{"formula": "Fr2AgAsBr6", "sg": "Fm-3m", "case": "Cs substituting for Fr, 1 in 8", "xc": "r2SCAN", "lattice constant a [Å]": 11.02, "mean distance from the doped site to its 12 nearest neighbours [Å]": 3.880, "change in volume per atom [%]": -0.174}
{"formula": "In2PtSc(100) surface", "sg": "I4/mmm, No. 139", "case": "6.7 Å film", "xc": "r2SCAN", "surface energy [J/m²]": 0.99}
{"formula": "PdCu2Au2", "sg": "C2/m", "xc": "PET-OMAD-S (machine-learned potential)", "volume [Å³ per atom]": 14.3}
{"formula": "TaLaBa2O6", "sg": "R-3, No. 148", "case": "Zr incorporated on the Ba sublattice, 1 in 8", "xc": "r2SCAN", "lattice constant a [Å]": 6.146, "lattice constant c [Å]": 14.56, "mean distance from the doped site to its 3 nearest neighbours [Å]": 2.189, "change in volume per atom [%]": -1.950}
{"formula": "SrInP", "sg": "Pnma", "xc": "PET-MAD-S 1.6 (machine-learned potential)", "remark": "without LO-TO splitting", "highest zone-center phonon frequency [cm⁻¹]": 319}
{"formula": "Cd2Cu9Ca", "case": "(100) film, about 8 Å thick", "xc": "PBEsol", "work function [eV]": 4.50}
{"formula": "BiAg3Rb2CsSb", "sg": "R3m, No. 160", "xc": "PET-MAD-S 1.6 (machine-learned potential)", "transverse speed of sound in a polycrystal [km/s]": 1.224, "elastic Debye temperature [K]": 123.6}
{"formula": "VTi3C2N2", "sg": "P4/mmm, No. 123", "case": "neutral vanadium monovacancy, 32-atom cell", "xc": "r2SCAN", "density of states within about 0.4 eV of the Fermi level [states/eV per atom]": 0.368}
{"formula": "CdPb2SeTe2(010) surface", "sg": "Imm2, No. 44", "case": "6.2 Å film", "xc": "r2SCAN", "theoretical band gap [eV]": 1.00}
{"formula": "In3Cu4ScO8", "sg": "P2/m, No. 10", "case": "neutral Cu monovacancy (site 2 of 2), 32-atom cell", "xc": "r²SCAN+D3(BJ)-ATM", "remark": "doubtful", "net spin moment of the cell [μB]": 0.061, "largest spin moment on one atom [μB]": 0.146}
{"formula": "W5Ti2C3N4", "sg": "P3m1, No. 156", "case": "O incorporated on the N sublattice (site 3 of 4), 25% O", "xc": "r²SCAN+SOC", "density of states within about 0.4 eV of the Fermi level [states/eV per atom]": 0.365}
{"formula": "Bi5Ba8Te", "sg": "I-4, No. 82", "case": "neutral Te on the Bi site (site 2 of 2), 28-atom cell, from the pure elements", "xc": "r2SCAN", "formation energy [eV]": -2.25}
{"formula": "BiSrF5(110) surface", "sg": "C2/c, No. 15", "case": "8.4 Å film", "xc": "HSE06", "ionization potential [eV]": 8.03}
{"formula": "Ni5CuSb2", "sg": "I4/mmm, No. 139", "xc": "r2SCAN", "formation energy [eV per atom]": -0.06}
{"formula": "Pd8Zn2As", "sg": "Immm", "xc": "r2SCAN", "volume [Å³ per atom]": 15.1}
{"formula": "ZnTe", "case": "P incorporated on the Zn sublattice, 1 in 16", "xc": "r2SCAN", "net spin moment of the cell [μB]": 1, "largest spin moment on one atom [μB]": 0.435}